Simulation summary

amorphous Ga-Zn oxide (Ga:Zn = 1:5), Zn atom (bonded to 4 O at 1.87 to 2.13 Å), defect-free, quenched sample 7 by LAK on r2SCAN geometries (remark: such values missed their lab check; a learned potential made the glass) → C_Q (e²qQ/h) of ⁶⁷Zn 25.6 MHz
amorphous In-Ga-Zn oxide (In:Ga:Zn = 2:1:3), Zn atom (bonded to 3 O; to 4 O without the defect; 1.44 Å from the defect) at an O vacancy (charge 0; the missing O was bonded to 2 In and 2 Zn; nearest metals Zn at 1.4 Å, In at 1.8 Å, Zn at 1.9 Å, In at 2.5 Å and In at 3.5 Å) by r2SCAN (remark: such values missed their lab check; a learned potential made the glass) → C_Q (e²qQ/h) of ⁶⁷Zn -15.8 MHz, η (EFG) 0.75